First-principles data

- Mo(110), with half a layer of O in threefold hollows (2×1), etch step *Mo + *OH + HCl(g) → *Mo-Cl + H2O(g) (HCl turning OH into H2O; once the site has reacted with 1 HCl), 1.12 nm² cell: rev-vdW-DF2//r2SCAN+rVV10 (remark: not checked against measurements; a better way to the gas may need less) max_(i<j) (E_j − E_i) along the reaction path, including desorption 0.70 eV